SG4 gives cubic RbTaF6 (rubidium hexafluorotantalate) [No. 225] (uniaxial strain ∥ [001]: +1%) a cell volume per atom of 26.8 A^3/atom.
PET-MAD-S 1.6 (machine-learned potential) predicts that trigonal Au2 Mg1 Sn1 Zn1 [No. 156] has a cell volume per atom of 19.9 A^3/atom.